Calculations on ScPt2In (Fm-3m) (temperature: 300) with PET-MAD, anharmonic (SCPH), on a structure that the potential relaxed and DFT didn't yield a static frequency of the softest supercell mode at room temperature from SCPH with an MLIP of -16 cm-1, a lowest cell-doubling ω<sub>static</sub> (SCPH, 300 K, MLIP) of 30 cm-1, an anharmonicity measure σ including zero-point motion at room temperature from SCPH with a machine-learned potential of 0.50, a minimum T with no imaginary phonon modes (SCPH + MLIP) of 610 K and a lattice anharmonicity σ at room temperature (SCPH with a machine-learned force field, zero-point effects omitted) of 0.50.
Calculations on Pd<sub>12</sub>P<sub>2</sub>H<sub>5</sub> (P4mm) (temperature: 300) with PET-MAD, anharmonic (SCPH), on a structure that the potential relaxed and DFT didn't yield a static frequency of the softest supercell mode at room temperature from SCPH with an MLIP of 12 cm-1, a lowest cell-doubling ω<sub>static</sub> (SCPH, 300 K, MLIP) of 12 cm-1, an anharmonicity measure σ including zero-point motion at room temperature from SCPH with a machine-learned potential of 0.55, a vibrational contribution to the free energy at room temperature by SCPH with a machine-learned force field (MLFF) of -1.0 meV atom⁻¹, a minimum T with no imaginary phonon modes (SCPH + MLIP) of 0.0 K and a lattice anharmonicity σ at room temperature (SCPH with a machine-learned force field, zero-point effects omitted) of 0.43.